DFT results

BaNdV2O5 in P4/mmm, No. 123
functional: PBEsol+SOC
remark: doubtful
density of electronic states g(E) within roughly 0.2 eV on either side of the Fermi level: 1.094 states/eV per atom

CeIrAl4Ga2 in P4/mmm, No. 123, 6 GPa
functional: r2SCAN-L
density of electronic states g(E) within roughly 0.2 eV on either side of the Fermi level: 0.781 states/eV per atom

Ti2MnIr2PdAl2 in P-4m2, No. 115
functional: PBEsol
density of electronic states g(E) within roughly 0.2 eV on either side of the Fermi level: 0.316 states/eV per atom

PdCu2Al3 in P4/mmm, No. 123, +0.8% isotropic strain within the (001) plane
functional: PBEsol
density of electronic states g(E) within roughly 0.2 eV on either side of the Fermi level: 0.253 states/eV per atom
E(ε) − E(0): 0.616 meV per atom
mean in-plane stress (negative in compression): 1.171 GPa